Task: estimate the harmonic transition-state theory on r2SCAN+rVV10//rev-vdW-DF2 result for CH2C(O)O* → CHC(O)O* + H* on Ru(10-11) (remark: the same calculation in rev-vdW-DF2 missed its lab check on barriers).
Answer: log10 k_f(200 °C) in s⁻¹ 6.1, log10 k_f(300 °C) in s⁻¹ 7.5, log10 k_f(400 °C) in s⁻¹ 8.4 and log10 of the site-normalized backward rate constant in s⁻¹ at unit coverages, 300 °C 7.1